Calculated properties

We ran CHGNet 0.3.0 (machine-learned potential) on CaAlGa₃O₇ [P1] (-1% uniaxial strain parallel to [010]) (remark: without LO-TO splitting) and found that its top zone-centre optical mode is 795 cm-1.